Computed values

HSE06+BSE gives MgLi2SiS4 in I-42m a median energy of the optical transitions of 7.131 eV.

HSE predicts that Ag4 Br1 Cl2 I1 in Fmm2 has a density of 4.817 g/cm³ and a mean distance to the nearest neighbour of 2.677 Å.